DFT results

Formula & Space group & System & Method & Remark & Result \\
\hline
pyrite-type MgSe2 & #205 & holes & r²SCAN with spin–orbit coupling & - & peak relaxation-time-normalized power factor at 300 K 22 ×10¹⁰ W/(m K² s); peak relaxation-time-normalized power factor at 600 K 46 ×10¹⁰ W/(m K² s); peak relaxation-time-normalized power factor at 900 K 63 ×10¹⁰ W/(m K² s) \\
Sr3Al2As4 & C2/c & at 600 K & r²SCAN+rVV10 & - & force from third-order IFCs as % of that from second-order IFCs at classical thermal displacements 26; four-phonon share of heat-carrying phonon scattering in per cent 16; percentage contribution of tunneling to thermal conductivity 21 \\
orthorhombic Ca2ZnP2 & #36 & - & DFT (r2SCAN) & - & mean atomic volume 22.0 Å³ per atom \\
FePSe & P21/c & at 300 K & DFT (r2SCAN) & - & force from third-order IFCs as % of that from second-order IFCs at classical thermal displacements 11; four-phonon share of heat-carrying phonon scattering in per cent 3; percentage contribution of tunneling to thermal conductivity 0.00 \\
Ca2CuAlO5 & Ima2 & - & DFT (r2SCAN) & - & phonon free energy F_ph(50 K) 67 meV/atom; phonon free energy F_ph(100 K) 66 meV/atom; phonon free energy F_ph(200 K) 58 meV/atom; phonon free energy F_ph(298 K) 43 meV/atom; phonon free energy F_ph(600 K) -40 meV/atom; phonon free energy F_ph(1000 K) -204 meV/atom \\
orthorhombic Tb3WB7 & #63 & - & r²SCAN with spin–orbit coupling & The undoped crystal's own electrons and holes change the coefficient by 10 μV/K or more up to 10²¹ per cm³ at 300 K, up to 10²¹ at 600 K and up to 10²¹ at 900 K, and the second set's often at heavier doping and lower temperature too. Those values, of which some even have their sign reversed, hang on the overlap, and on giving electrons and holes the same relaxation time. r2SCAN can close a real gap. In the DFT code and without spin-orbit coupling, HSE06 gives these bands no gap & intrinsic Seebeck coefficient at 300 K with DOS scattering -6 μV K⁻¹; intrinsic Seebeck coefficient at 600 K with DOS scattering -4 μV K⁻¹; intrinsic Seebeck coefficient at 900 K with DOS scattering -6 μV K⁻¹ \\
orthorhombic Ba3HfF10 & #63 & - & DFT (r2SCAN) & - & mean atomic volume 15.8 Å³ per atom \\
Zn3N2 & Ia-3 & - & DFT (r2SCAN) & - & phonon band centre 282 cm⁻¹; first-moment Debye temperature 540 K; maximum phonon gap width Δω_max 75 cm⁻¹; zero-point energy (ZPE) 52.4 meV/atom; heat capacity per unit mass at constant volume and 298 K 0.463 J/g·K \\